DFT results

Task: estimate the GGA-PBEsol result for the (11-20) face of trigonal HfWSi₂C₄ (space group No. 156) (8.0 Å slab).
Answer: computed E_g 0.00 eV

Task: estimate the LAK result for ScInGaAlAs4 (space group Pm) (remark: doubtful: it includes the strain energy of another functional's geometry).
Answer: ΔE_mix vs. Amm2 In₂GaAlAs₄ and Amm2 Sc₂GaAlAs₄ 1.576 meV/atom

Q: What does HISS give for the (100) face of tetragonal V₅Ru₂Fe (space group No. 139) (6.2 Å slab)?
A: The density of states N(E) averaged over approximately E_F ± 0.2 eV is 0.525 states/eV per atom.

Task: estimate the GGA-PBEsol result for triclinic ordered Mg₀.₅Zn₀.₅Te₀.₃₇₅Se₀.₆₂₅ (space group No. 1).
Answer: direction-averaged hole mass m_h (harmonic mean) 0.372 mₑ and ΔE_mix vs. Pm MgZnTe₂ and Pm MgZnSe₂ 13.21 meV/atom

Q: What does r²SCAN give for the (010) surface of PtNi2 (space group Cmcm) (11.0 Å film)?
A: The ⟨d_NN⟩ is 2.498 Å, the slab thickness between the outermost nuclei is 9.037 Å and the shortest interatomic distance is 2.444 Å.

Task: estimate the GGA-PBEsol result for tetragonal Mg₅Pd (space group No. 123).
Answer: density of states N(E) averaged over approximately E_F ± 0.4 eV 0.374 states/eV per atom

Q: What does PET-MAD-S 1.6 (machine-learned potential) give for the (001) face of orthorhombic V₂Rh₃ (space group No. 71) (13.7 Å slab)?
A: The surface energy σ is 2.19 J m-2.

Task: estimate the GGA-PBEsol result for Rb2ZrBrCl5 (space group I4mm).
Answer: E_f -1.98 eV/atom